{"compound": "Si23Sn", "space_group": "Pm-3n", "system": "tin-119 Mössbauer spectra", "method": "r²SCAN", "isomer shift at Sn nuclei (CaSnO3 or SnO2 standard) [mm/s]": 3.23, "quadrupole splitting ΔEQ of Sn [mm/s]": 0.00}
{"compound": "AlNiRhTi", "space_group": "F-43m", "method": "r²SCAN", "rate of change of the band gap with pressure [meV/GPa]": 1.1, "calculated derivative of the band gap with respect to ln V [eV]": -0.22, "calculated direct-gap volume deformation potential aV [eV]": 0.35, "normalized volume derivative of the magnetic moment, (V/M)(dM/dV)": 1.00, "bulk modulus [GPa]": 194}
{"compound": "Ir12Mn3Ni", "space_group": "P4/mmm", "method": "r²SCAN", "remark": "metallic, and in good metals electrons carry most of the heat", "bulk/shear modulus ratio": 1.73, "longitudinal sound velocity vL [km/s]": 5.22, "shear wave velocity [km/s]": 2.98, "mean sound velocity vm [km/s]": 3.31, "TD [K]": 411, "minimum lattice thermal conductivity κ_min [W/mK]": 1.1}
{"compound": "Cu2Br3Cl", "space_group": "C2/m", "method": "HSE", "largest absolute integrated magnetization in any Cu atomic sphere [μ_B]": 0.61, "largest absolute integrated magnetization in any Br atomic sphere [μ_B]": 0.17, "largest absolute integrated magnetization in any Cl atomic sphere [μ_B]": 0.13}